First-principles data

When an In atom (bonded to 6 O; 3.11 Å from the defect) at interstitial H (charge +1; as a hydroxyl; nearest metals In at 2.4 Å, In at 2.6 Å, Zn at 2.8 Å, In at 2.8 Å and In at 2.8 Å) in amorphous In-Zn-O with In:Zn = 5:1 is calculated with HSE06 on r2SCAN geometries (remark: such values missed their lab check, which had only other elements; a learned potential made the glass), the indium-115 quadrupolar coupling C_Q is -189 MHz.
When an In atom (bonded to 4 O; 3.87 Å from the defect) at an O vacancy with one H 4.0 Å away (charge -1; as H on metal; the missing O was bonded to 2 In and 1 Ga; the metals nearest to the vacant site are Zn at 1.7 Å, In at 2.0 Å, In at 2.5 Å, Zn at 3.0 Å and Ga at 3.5 Å) in a-InGaZnO4 obtained at a quenching rate of 270 K ps⁻¹ is calculated with LAK on r2SCAN geometries (remark: such values missed their lab check, which had only other elements; a learned potential made the glass; it may ionize in a larger cell; metals trap two of the electrons, and in HSE06 such forms are almost never as stable as charge +1), the indium-115 quadrupolar coupling C_Q is 191 MHz.
When an In atom (bonded to 5 O; to 6 O without the defect; 2.05 Å from the defect) at an O vacancy (charge 0; the missing O was bonded to 3 In and 1 Zn; nearest metals In at 1.6 Å, Zn at 1.8 Å, In at 2.0 Å, In at 2.9 Å and In at 3.7 Å) in amorphous In-Zn-O with In:Zn = 2:1 is calculated with r²SCAN (remark: such values missed their lab check, which had only other elements; a learned potential made the glass; includes a lasting rearrangement of the glass), the indium-115 quadrupolar coupling C_Q is -122 MHz and the quadrupolar asymmetry parameter η_Q is 0.84.
When an In atom (bonded to 5 O; to 6 O without the defect; 2.23 Å from the defect) at an O vacancy (charge +2; the missing O was bonded to 3 In and 1 Zn; nearest metals In at 2.2 Å, In at 2.4 Å, Zn at 2.7 Å, In at 2.7 Å and Zn at 2.9 Å) in amorphous InGaZnO_x (In/Ga/Zn molar ratio 3/1/1) is calculated with r²SCAN (remark: such values missed their lab check, which had only other elements; a learned potential made the glass), the indium-115 quadrupolar coupling C_Q is 214 MHz and the quadrupolar asymmetry parameter η_Q is 0.35.
We ran LAK on r2SCAN geometries on an In atom (bonded to 6 O; 2.87 Å from the defect) at interstitial H (charge -1; as a hydroxyl; nearest metals Ga at 2.3 Å, Ga at 2.6 Å, Zn at 2.6 Å, Ga at 2.7 Å and In at 2.9 Å) in amorphous InGaZnO_x (In/Ga/Zn molar ratio 3/2/1) (remark: such values missed their lab check, which had only other elements; a learned potential made the glass; it may ionize in a larger cell; metals trap two of the electrons, and in HSE06 such forms are almost never as stable as charge +1) and found that its indium-115 quadrupolar coupling C_Q is 154 MHz.
We ran r²SCAN on an In atom (bonded to 6 O; 3.56 Å from the defect) at an O vacancy holding one H (charge -1; as H on metal; the missing O was bonded to 4 Zn; nearest metals Zn at 1.7 Å, Zn at 1.7 Å, Zn at 1.9 Å, Zn at 2.3 Å and Zn at 3.2 Å) in amorphous In-Zn oxide (In:Zn = 1:2) (remark: such values missed their lab check, which had only other elements; a learned potential made the glass; it may ionize in a larger cell; metals trap two of the electrons, and in HSE06 such forms are almost never as stable as charge +1) and found that its indium-115 quadrupolar coupling C_Q is 265 MHz and its quadrupolar asymmetry parameter η_Q is 0.68.
We ran HSE06 on r2SCAN geometries on an In atom (with a share of the trapped electrons; neighbours O at 2.08, 2.18, 2.21 and 2.23 Å; nearest metal In at 2.99 Å; 1.88 Å from the defect) at an O vacancy with one H 4.0 Å away (charge -1; as H on metal; the missing O was bonded to 4 In; the metals nearest to the vacant site are In at 1.7 Å, In at 1.9 Å, In at 2.0 Å, Zn at 3.7 Å and Ga at 3.8 Å) in amorphous InGaZnO_x (In/Ga/Zn molar ratio 4/1/1) (remark: such values missed their lab check, which had only other elements; a learned potential made the glass; metals trap two of the electrons, and in HSE06 such forms are almost never as stable as charge +1; the sign means little, as η is near 1) and found that its indium-115 quadrupolar coupling C_Q is -212 MHz and its quadrupolar asymmetry parameter η_Q is 0.87.
We ran r²SCAN on an In atom (bonded to 6 O; 2.70 Å from the defect) at interstitial H (charge +1; as a hydroxyl; nearest metals Zn at 2.2 Å, In at 2.6 Å, In at 2.7 Å, In at 2.7 Å and In at 2.9 Å) in amorphous In-Zn-O with In:Zn = 1:1 (remark: such values missed their lab check, which had only other elements; a learned potential made the glass) and found that its indium-115 quadrupolar coupling C_Q is 167 MHz and its quadrupolar asymmetry parameter η_Q is 0.73.
We ran HSE06 on r2SCAN geometries on an In atom (with a share of the trapped electrons; neighbours O at 2.24, 2.24, 2.27, 2.35 and 2.36 Å; nearest metal In at 2.97 Å; 2.15 Å from the defect) at an O vacancy (charge 0; the missing O was bonded to 4 In; nearest metals In at 1.6 Å, In at 2.2 Å, In at 2.2 Å, In at 2.6 Å and In at 3.6 Å) in amorphous In-Ga oxide (In:Ga = 2:1) (remark: such values missed their lab check, which had only other elements; a learned potential made the glass; the sign means little, as η is near 1) and found that its indium-115 quadrupolar coupling C_Q is -28 MHz and its quadrupolar asymmetry parameter η_Q is 0.83.
We ran LAK on r2SCAN geometries on an In atom (bonded to 6 O; to 5 O without the defect; 3.38 Å from the defect) at an O vacancy (charge 0; the missing O was bonded to 1 In and 3 Zn; nearest metals Zn at 1.3 Å, Zn at 1.5 Å, Zn at 2.1 Å, In at 2.6 Å and In at 3.4 Å) in amorphous In-Zn-O with In:Zn = 1:5 (remark: such values missed their lab check, which had only other elements; a learned potential made the glass; includes a lasting rearrangement of the glass) and found that its indium-115 quadrupolar coupling C_Q is -110 MHz.
When an In atom (bonded to 6 O at 2.10 to 2.50 Å) in amorphous InGaZnO_x (In/Ga/Zn molar ratio 10/1/1) (quenched structure 5, no defects) is calculated with LAK on r2SCAN geometries (remark: such values missed their lab check, which had only other elements; a learned potential made the glass), the indium-115 quadrupolar coupling C_Q is -217 MHz.
We ran LAK on r2SCAN geometries on an In atom (bonded to 5 O; to 6 O without the defect; 2.55 Å from the defect) at an O vacancy holding one H (charge +1; as H on metal; the missing O was bonded to 2 In and 1 Ga; nearest metals Ga at 1.9 Å, In at 1.9 Å, In at 2.5 Å, Ga at 2.9 Å and Zn at 3.0 Å) in amorphous In-Ga-Zn oxide (In:Ga:Zn = 2:3:1) (remark: such values missed their lab check, which had only other elements; a learned potential made the glass) and found that its indium-115 quadrupolar coupling C_Q is 236 MHz.
When an In atom (bonded to 6 O; 3.87 Å from the defect) at an O vacancy with one H 3.8 Å away (charge -1; as H on metal; the missing O was bonded to 3 In; the metals nearest to the vacant site are In at 1.8 Å, In at 1.9 Å, In at 2.2 Å, In at 3.5 Å and In at 3.5 Å) in amorphous In2O3 is calculated with LAK on r2SCAN geometries (remark: such values missed their lab check, which had only other elements; a learned potential made the glass; it may ionize in a larger cell; metals trap two of the electrons, and in HSE06 such forms are almost never as stable as charge +1), the indium-115 quadrupolar coupling C_Q is 316 MHz.
We ran HSE06 on r2SCAN geometries on an In atom (bonded to 6 O; 3.88 Å from the defect) at an O vacancy with one H 2.6 Å away (charge -1; as H on metal; the missing O was bonded to 3 In and 1 Zn; the metals nearest to the vacant site are In at 1.8 Å, Zn at 2.3 Å, In at 2.3 Å, In at 2.6 Å and Zn at 2.8 Å) in amorphous InGaZnO_x (In/Ga/Zn molar ratio 2/1/3) (remark: such values missed their lab check, which had only other elements; a learned potential made the glass; it may ionize in a larger cell; metals trap two of the electrons, and in HSE06 such forms are almost never as stable as charge +1) and found that its indium-115 quadrupolar coupling C_Q is 236 MHz.
When an In atom (bonded to 5 O at 2.05 to 2.28 Å) in amorphous InGaZnO_x (In/Ga/Zn molar ratio 5/1/3) (quenched structure 6, no defects) is calculated with r2SCAN with semicore states (remark: such values missed their lab check, which had only other elements; a learned potential made the glass), the indium-115 quadrupolar coupling C_Q is -379 MHz.
When an In atom (bonded to 6 O; 3.46 Å from the defect) at interstitial H (charge +1; as a hydroxyl; nearest metals Ga at 2.4 Å, Ga at 2.5 Å, Ga at 2.6 Å, Ga at 3.0 Å and Ga at 3.4 Å) in amorphous In-Ga oxide (In:Ga = 1:5) is calculated with r²SCAN (remark: such values missed their lab check, which had only other elements; a learned potential made the glass), the indium-115 quadrupolar coupling C_Q is 191 MHz and the quadrupolar asymmetry parameter η_Q is 0.62.
When an In atom (bonded to 5 O; to 6 O without the defect; 2.41 Å from the defect) at an O vacancy holding one H (charge +1; as H on metal; the missing O was bonded to 3 In and 1 Ga; nearest metals Ga at 2.0 Å, In at 2.1 Å, In at 2.2 Å, In at 2.4 Å and In at 3.6 Å) in amorphous In-Ga-O with In:Ga = 3:1 is calculated with LAK on r2SCAN geometries (remark: such values missed their lab check, which had only other elements; a learned potential made the glass), the indium-115 quadrupolar coupling C_Q is -121 MHz.
We ran HSE06 on r2SCAN geometries on an In atom (with a share of the trapped electrons; neighbours O at 2.12, 2.15, 2.21 and 2.33 Å; nearest metal Ga at 2.63 Å; 1.85 Å from the defect) at an O vacancy (charge 0; the missing O was bonded to 1 In and 2 Ga; nearest metals Ga at 1.4 Å, In at 1.9 Å, Ga at 2.2 Å, In at 3.6 Å and Ga at 3.7 Å) in amorphous In-Ga-O with In:Ga = 1:1 (remark: such values missed their lab check, which had only other elements; a learned potential made the glass; the sign means little, as η is near 1) and found that its indium-115 quadrupolar coupling C_Q is -317 MHz and its quadrupolar asymmetry parameter η_Q is 0.99.